[DFT (PBEsol)] orthorhombic La3AgAu (space group Cmcm): longitudinal sound velocity vl (polycrystalline) = 2.891 km s⁻¹, polycrystalline transverse sound velocity = 1.512 km s⁻¹, Debye temperature derived from elastic moduli = 167.6 K
[DFT (PBEsol)] rhombohedral Ta2VN3 (space group R32): longitudinal sound velocity vl (polycrystalline) = 7.378 km s⁻¹, polycrystalline transverse sound velocity = 4.431 km s⁻¹, Debye temperature derived from elastic moduli = 678.5 K
[DFT (PBEsol)] Zn4SbPN6 (space group Cm): longitudinal sound velocity vl (polycrystalline) = 6.702 km s⁻¹, polycrystalline transverse sound velocity = 3.611 km s⁻¹, Debye temperature derived from elastic moduli = 529.8 K
[DFT (PBEsol)] tetragonal VRuCoGa (space group P4mm): longitudinal sound velocity vl (polycrystalline) = 5.858 km s⁻¹, polycrystalline transverse sound velocity = 2.947 km s⁻¹, Debye temperature derived from elastic moduli = 424.9 K